DFT results

| Compound | Case | Functional | Remark | Result |
|---|---|---|---|---|
| amorphous In-Ga-Zn oxide (In:Ga:Zn = 3:1:1) | O atom (bonded to 2 In and 1 Zn; to 3 In and 1 Zn without the defect; 1.55 Å from the defect) at interstitial H (charge -1; as a hydroxyl; nearest metals Zn at 2.5 Å, In at 2.6 Å, In at 2.6 Å, Ga at 2.6 Å and In at 2.9 Å) | HSE06 on r2SCAN geometries | such values missed their lab check; a learned potential made the glass; metals trap two of the electrons, and in HSE06 such forms are almost never as stable as charge +1; includes a lasting rearrangement of the glass | quadrupole coupling C_Q of ¹⁷O 3.70 MHz |
| amorphous InGaZnO4 (cooled at 3 K/ps) | O atom (bonded to 1 In, 1 Ga and 1 Zn; 3.92 Å from the defect) at interstitial H (charge +1; as a hydroxyl; nearest metals Ga at 2.5 Å, In at 2.7 Å, Ga at 2.9 Å, In at 3.1 Å and Zn at 3.1 Å) | LAK on r2SCAN geometries | such values missed their lab check; a learned potential made the glass | quadrupole coupling C_Q of ¹⁷O 4.69 MHz |
| Ga-Zn-O in the amorphous phase (Ga:Zn at. ratio 1:1) | O atom (bonded to 2 Ga and 1 Zn at 1.81 to 1.93 Å), quenched structure 7, no defects | r2SCAN | such values missed their lab check; a learned potential made the glass | quadrupole coupling C_Q of ¹⁷O 5.11 MHz; field-gradient asymmetry η 0.09 |
| amorphous phase of In-Ga-Zn-O with 3:2:1 cation stoichiometry | O atom (bonded to 4 In; to 3 In without the defect; 3.97 Å from the defect) at interstitial H (charge -1; as H on metal; nearest metals Ga at 1.5 Å, In at 2.3 Å, Ga at 3.4 Å, Ga at 3.7 Å and Zn at 3.8 Å) | r2SCAN | such values missed their lab check; a learned potential made the glass; usually not the lowest form at this charge; includes a lasting rearrangement of the glass; the sign means little, as η is near 1 | quadrupole coupling C_Q of ¹⁷O -2.45 MHz; field-gradient asymmetry η 0.98 |